Simulation summary

compound	symmetry	system	theory	remark	surface energy [J/m²]
CuPt-ordered In2PAs	R3m, rhombohedral	(11-20) surface plane, 6.3 Å slab	DFT (PBE)	doubtful: it includes the strain energy of another functional's geometry	0.5
PdAg2	C2/m, monoclinic	(1 0 0) surface plane, 16.9 Å slab	EAM (force field)	-	1.4
NaMoO2	R-3m, rhombohedral	(11-20) surface plane, 4.2 Å slab	DFT (PBEsol)	-	1.4
B20 CoSi	P213	(001) surface, 4.4 Å film	DFT (PBE)	doubtful: it includes the strain energy of another functional's geometry	1.9